DFT results

formula & space group & case & functional & remark & result \\
\hline
alpha-Al$_{2}$O$_{3}$ & R$\bar{3}$c & Ca incorporated on the Al sublattice neighboring C incorporated on the O sublattice, charge -1, spin 1, about C1 symmetry, nucleus: Ca with 5 O at 2.07 to 2.34 Å and 1 C at 2.34 Å, part of the defect, 2.34 Å from the atom with the most spin & HSE06 & the isotropic part lacks core polarization & smallest-magnitude principal value of the ⁴³Ca hyperfine tensor -13.1 MHz; Ca-43 hyperfine principal value with the intermediate modulus -13.2 MHz; principal ⁴³Ca hyperfine coupling largest in magnitude -22.4 MHz \\
indium zinc oxide (amorphous, 5 In per 1 Zn) & - & Zn atom (bonded to 4 O; 3.96 Å from the defect) at an O vacancy (charge +2; the missing O was bonded to 3 In; nearest metals In at 2.2 Å, In at 2.4 Å, In at 2.7 Å, Zn at 2.9 Å and In at 3.4 Å) & LAK on r²SCAN geometries & such values missed their lab check; a learned potential made the glass & ⁶⁷Zn quadrupolar coupling constant C_Q 21.1 MHz \\
near-interface carbon interstitial in Al$_{2}$O$_{3}$/4H-SiC(0001) & - & C-face (000$\bar{1}$) 4H-SiC/a-Al$_{2}$O$_{3}$ interface 2, 4.4 Å into the Al$_{2}$O$_{3}$, 1 Al + 2 O bonds when charged +2, 3 Al + 1 O bonds when charged -2 & r²SCAN & one site in one model; a metastable level in HSE06; includes a wider rearrangement of the stack; not converged with the cell's size; the same calculation in HSE06 missed its lab check & defect level (+2/+1) above E$_{V}$ of 4H-SiC 1.38 eV; defect level (+1/0) above E$_{V}$ of 4H-SiC 0.68 eV \\
monoclinic HfO2 & P21/c & La on Hf's site next to S on O's site, charge 0, spin 1/2, on the O site with 3 Hf at a mean 2.08 Å, about C1 symmetry, nucleus: O with 3 Hf at 2.09 to 2.23 Å and 1 La at 2.42 Å, 3.01 Å from the atom with the most spin & r²SCAN on HSE06 geometries & this charge is never the stable one; in a test radical the isotropic part was over 25% off the all-electron value & ¹⁷O A$_{iso}$ -8.06 MHz; ¹⁷O dipolar hyperfine coupling T (A∥ = a$_{iso}$ + 2T) -4.13 MHz \\